First-principles data

r2SCAN+rVV10 predicts that Au2Tl2I3Br5 [P1] (-1.5% biaxial strain in the (001) plane) has a volume of 34.0 Å³ per atom.
r2SCAN predicts that PdTl<sub>2</sub>Cl<sub>3</sub>Br [Amm2] has a volume of 31.8 Å³ per atom.
HSE06 gives the cadmium beryllium sulfide Cd<sub>4</sub>BeS<sub>5</sub> [I-4m2] a heat of formation of -0.80 eV atom⁻¹.
PET-MAD-S 1.6 (machine-learned potential) predicts that Ca2NF [R-3m] has an isotropic average of the lattice thermal conductivity tensor at 300 K of 6.563 W/(m K), a phonon thermal conductivity perpendicular to the c-axis at 300 K of 7.952 W/(m K), a κ<sub>L</sub> along the c axis at 300 K of 3.785 W/(m K) and a κ<sub>l</sub>,avg (300 K, no isotope scattering) of 6.642 W/(m K).
MACE-MPA-0 (machine-learned potential) predicts that the V-Ru compound VRu<sub>2</sub> [Immm] ((100)-plane biaxial strain: +1.6%, cell clamped out of plane) (remark: without LO-TO splitting) has a maximum zone-center phonon frequency (no LO-TO splitting) of 154 cm^-1.
PBEsol predicts that the Ta-Ti-Mo compound TaTi<sub>2</sub>Mo<sub>5</sub> [I4/mmm] has an elastic constant C<sub>33</sub> of 333.6 GPa, an elastic constant C<sub>44</sub> of 53.43 GPa, a ν (Hill average) of 0.353, a v<sub>L</sub> (polycrystal) of 5.591 km/s, an aggregate shear-wave velocity V<sub>S</sub> of 2.662 km/s and a θ<sub>D</sub>^el of 357.3 K.
r2SCAN predicts that ordered KLaS<sub>0.5</sub>Se<sub>1.5</sub> [P3m1] has a static k value of 11.9.
GLLB-SC gives ordered CdAs<sub>1.25</sub>P<sub>0.75</sub> [P2] (remark: doubtful) a harmonic average of the effective mass of holes over crystal directions of 0.223 m_e.